gas-phase dissociation YH(NHMe)2 → Y(NHMe)2 + H
functional: CCSD(T)//ωB97X-D3(BJ)
remark: not checked against measurements
bond dissociation energy at 0 K: 3.01 eV

gas-phase dissociation AsHEt → AsEt + H
functional: r²SCAN-D4//ωB97X-D3(BJ)
remark: not checked against measurements
bond dissociation energy at 0 K: 2.90 eV

gas-phase dissociation ZnCpCl → ZnCl + Cp
functional: B2GP-PLYP-D3(BJ)//ωB97X-D3(BJ)
remark: not checked against measurements
bond dissociation energy at 0 K: 2.92 eV

gas-phase dissociation AsH(tBu) → AsH + tBu
functional: CCSD(T)//ωB97X-D3(BJ)
remark: not checked against measurements
bond dissociation energy at 0 K: 2.21 eV

cleavage of the GeH3–NiPr2 bond in gas-phase GeH3(NiPr2)
functional: r²SCAN-D4//ωB97X-D3(BJ)
remark: not checked against measurements
bond dissociation energy at 0 K: 2.62 eV

gas-phase dissociation nBuSH → CH3CH2CH2CHSH + H, parent molecule: 1-butanethiol
functional: B2GP-PLYP-D3(BJ)//ωB97X-D3(BJ)
remark: not checked against measurements
bond dissociation energy at 0 K: 3.88 eV

gas-phase dissociation SnMe3(CH2Ph) → SnMe2(CH2Ph) + CH3
functional: B2GP-PLYP-D3(BJ)//ωB97X-D3(BJ)
remark: not checked against measurements
bond dissociation energy at 0 K: 2.88 eV

gas-phase dissociation MoCl3(OtBu) → MoCl2(OtBu) + Cl
functional: ωB97M-V//ωB97X-D3(BJ)
remark: not checked against measurements
bond dissociation energy at 0 K: 3.35 eV

the gas-phase dissociation AsOCl3 → AsCl3 + O
functional: CCSD(T)//ωB97X-D3(BJ)
remark: not checked against measurements
bond dissociation energy at 0 K: 3.13 eV

the gas-phase dissociation ZnEt(OH) → Zn(OH) + C2H5
functional: B2GP-PLYP-D3(BJ)//ωB97X-D3(BJ)
remark: not checked against measurements
bond dissociation energy at 0 K: 2.92 eV

the gas-phase dissociation Ru(allyl)Cl(CO)2 → Ru(allyl)(CO)2 + Cl
functional: ωB97M-V//ωB97X-D3(BJ)
remark: not checked against measurements
bond dissociation energy at 0 K: 3.08 eV

splitting of a free OsI2 molecule into neutral OsI and I fragments
functional: CCSD(T)//ωB97X-D3(BJ)
remark: not checked against measurements; includes a large, rough spin-orbit shift
bond dissociation energy at 0 K: 3.00 eV

gas-phase dissociation MoOCl(OEt) → MoO(OEt) + Cl
functional: CCSD(T)//ωB97X-D3(BJ)
remark: not checked against measurements; some of this molecule's thresholds have a large triples correction
bond dissociation energy at 0 K: 4.29 eV

gas-phase dissociation Sc(vinyl)Cl2 → Sc(vinyl)Cl + Cl
functional: PBE0-D3(BJ)//ωB97X-D3(BJ)
remark: not checked against measurements
bond dissociation energy at 0 K: 5.21 eV

the gas-phase dissociation TaH3 → TaH2 + H
functional: PBE0-D3(BJ)//ωB97X-D3(BJ)
remark: not checked against measurements; a ground state's spin is unsure
bond dissociation energy at 0 K: 3.06 eV

gas-phase dissociation SiMe3(OtBu) → SiMe2(OtBu) + CH3
functional: B2GP-PLYP-D3(BJ)//ωB97X-D3(BJ)
remark: not checked against measurements
bond dissociation energy at 0 K: 3.86 eV